HSE06 run on PbMgSnSe3 (space group P3m1) finished: calculated bandgap = 0.49 eV
revTPSS run on Hf4C3S (space group Cmmm) (remark: doubtful: it includes the strain energy of another functional's geometry) finished: E_form = -1.19 eV per atom
SevenNet-0 (machine-learned potential) run on PdCuTe2Se2 (space group #3), (2+2) SL finished: E_form = -0.21 eV per atom
GGA-PBEsol run on ZrTaC2 (space group P-3m1), 3 + 3 superlattice finished: bulk elastic modulus = 287 GPa
GGA-PBEsol run on BeAlGaTe4 (space group #82), (1+1) SL finished: directionally averaged hole effective mass (harmonic mean) = 0.251 m_e
PBEsol+SOC run on MnRuAs4 (space group #10) finished: magnetic moment per atom = 0.25 μB per atom
r²SCAN run on InBiV2O8 (space group #13), (2+2) SL finished: calculated bandgap = 1.70 eV
GGA-PBEsol run on Y2FeAu (space group #123) (remark: doubtful) finished: maximum atom-resolved spin moment = 1.512 μ_B